the breaking of the silicon-silicon bond in Si(SiH3)(OH)2-SiH3 (a molecular model of silicon) by HCl under aqueous conditions (adduct-free direct pathway, 1 M etchant as a preformed complex, 3 added explicit waters) was studied in PBE0-D3(BJ)/SMD//B3LYP-D4 (remark: this method missed its lab check), where its Gibbs energy of the reactant complex relative to the separated reactants (25 °C) equals 4.5 kJ/mol, its Gibbs energy of the transition state relative to the separated reactants (Si-Cl forms, Si-Si breaks and 3 H transfers, 25 °C) equals 108.1 kJ/mol and its Gibbs energy of the product complex relative to the separated reactants (25 °C) equals -57.6 kJ/mol.
Within PBE0-D3(BJ)/SMD//B3LYP-D4, the aqueous oxidation of the Si-H bond of Si(SiH3)3-H (a cluster model of silicon) by H2O2 with F⁻ (stepwise oxidation by 1 molar preassociated etchant with 3 added explicit waters) (remark: this method missed its lab check) is found to have a Gibbs energy of the reactant complex relative to the separated reactants (25 °C) of 31.9 kJ/mol, a Gibbs energy of the first transition state relative to the separated reactants (Si-F forms, 25 °C) of 75.4 kJ/mol, a Gibbs energy of the intermediate relative to the separated reactants (adduct, 25 °C) of 55.4 kJ/mol, a Gibbs energy of the second transition state relative to the separated reactants (H-O forms, Si-H breaks, O-O breaks and H transfer, 25 °C) of 114.2 kJ/mol and a Gibbs energy of the product complex relative to the separated reactants (25 °C) of -378.2 kJ/mol.